Computed values

Compound; Space group; Functional; Mean bond length between the Bi site and its 4 nearest neighbours [angstrom]
InGaAl4P2Bi4; #8; r²SCAN; 2.756
RbKBi2F8; #12; r²SCAN; 2.326